Calculated properties

Task: estimate the GGA-PBEsol result for Ca1 F6 Li1 Lu1 in P3, no. 143 (-0.8% [11̄00] uniaxial strain).
Answer: mean atomic volume 11.1 A^3/atom

Q: What does DFT-LDA give for Au1 Mn2 Ru1 Sb2 in P4̄m2, no. 115 (+2% [110] uniaxial strain)?
A: The mean atomic volume is 19.0 A^3/atom.